Calculated properties

Compound, Case, Functional, Remark, Result
bare Ru(0001), "reaction HfCl4 → HfCl3* + Cl* at a full inhibitor layer of 1,2,4-triazole (bound by triazole → C2H3N3*; 3.8 per nm²), less one molecule per cell,, 1.57 nm² cell", rev-vdW-DF2//r²SCAN+rVV10, "not checked against measurements; the inhibitors move aside, over an unknown barrier", reaction energy from the separated reactants to the adsorbed products -2.66 eV
"Al(CH2CHCH2)(C2H5)(a) → Al(CH2CHCH2)(a) + C2H5(a), CoAl(110), Al/Co termination", -, rev-vdW-DF2, this method puts whole depositions too far uphill, energy of reaction with all species adsorbed separately 0.18 eV